Simulation summary

We ran BLYP on Cd4Sn2S3Se3 in Cm and found that its density of states within about 0.4 eV of the Fermi level is 0.134 states/eV per atom.
When LaNi2N4 in I4_1/a is calculated with DFT-PBEsol, the density of states within about 0.4 eV of the Fermi level is 0.953 states/eV per atom, the shear modulus (Hill average) is 22.34 GPa, the Young's modulus (Hill average) is 63.74 GPa, the elastic constant C11 is 167.4 GPa, the elastic constant C12 is 92.65 GPa and the elastic constant C13 is 145.3 GPa.
When Hf2ZrWNi2Si6 in Cm is calculated with DFT-r2SCAN (remark: doubtful: the average over energy may be far from the value at the Fermi level itself, and can even change the other way), the density of states within about 0.4 eV of the Fermi level is 0.517 states/eV per atom.
When Ga4N2PAs in P3m1 (P3m1 order with 40% unlike pairs) is calculated with PBEsol+D3(BJ), the density of states within about 0.4 eV of the Fermi level is 0.084 states/eV per atom.